Computed values

amorphous Al2O3 surface at a coverage of 7.2 OH per nm², surface Al atom (bonded to 5 O, and to N of the adsorbate; 1.9 Å below the adsorbate-free surface's top heavy atom) beside intact adsorbed BuNH2, adsorption density 0.90 nm⁻²
functional: PBEsol ΔSCF on r²SCAN+rVV10 geometries
remark: one small patch, and a learned potential made the glass; the surface is metastable, as it has a lower form
Al 2p3/2 binding energy shift relative to the substrate peak: 0.55 eV